Computed values

calcium yttrium zirconium nitride (CaY2ZrN4) [P2/m, monoclinic] | DFT (r2SCAN) (remark: has imaginary modes; without LO-TO splitting) | highest zone-center phonon: 601 cm⁻¹
barium copper zinc phosphide (Ba2CuZn2P3) [P6_3/mmc, hexagonal], 300 K | DFT (r2SCAN) | frequency below which heat is carried in 100 nm grains (50%): 67 cm-1 | frequency below which heat is carried in 100 nm grains (90%): 109 cm-1
scandium chromium fluoride (ScCrF6) [Fm-3m, cubic] | r²SCAN+U | nearest neighbours (Cr–F): 1.91 Å | nearest neighbours (Sc–F): 2.01 Å
Mg3CdSe4 [P-43m] | DFT (r2SCAN) | powder d: 6.07 pm/V | largest d with pump and harmonic polarised alike: 8.29 pm/V | refractive index: 2.166 | Miller ratio: 0.121 pm/V
tantalum manganese boride (TaMn2B4) [Immm, orthorhombic] | DFT-PBEsol | resistivity at 300 K (a): 11 μΩ cm | resistivity at 300 K (c): 16 μΩ cm
barium strontium hafnium oxide (BaSr2Hf2O7) [I4/mmm, tetragonal], free holes | HSE06 + SOC | Seebeck coefficient at 300 K (doping 1e+18 per cm³): 614 μV/K | Seebeck coefficient at 300 K (doping 1e+19 per cm³): 416 μV/K | Seebeck coefficient at 300 K (doping 1e+20 per cm³): 223 μV/K | Seebeck coefficient at 300 K (doping 1e+21 per cm³): 93 μV/K
CuAl3As2Se2 [P-4m2, tetragonal] | DFT (r2SCAN) (remark: without LO-TO splitting) | highest zone-center phonon: 404 cm⁻¹
bismuth indium selenide (BiInSe3) [R3m, rhombohedral], n-type carriers | r²SCAN + SOC (remark: The undoped crystal's own electrons and holes change the coefficient by 10 μV/K or more up to 10¹⁸ per cm³ at 600 K and up to 10¹⁹ at 900 K, and the second set's often at heavier doping and lower temperature too. Those values hang on the gap, and on giving electrons and holes the same relaxation time. r2SCAN usually makes a gap too narrow. HSE06 gives these bands a gap of 0.64 eV) | Seebeck coefficient at 600 K (doping 1e+18 per cm³): -428 μV/K | Seebeck coefficient at 600 K (doping 1e+19 per cm³): -263 μV/K | Seebeck coefficient at 600 K (doping 1e+20 per cm³): -138 μV/K | Seebeck coefficient at 600 K (doping 1e+21 per cm³): -77 μV/K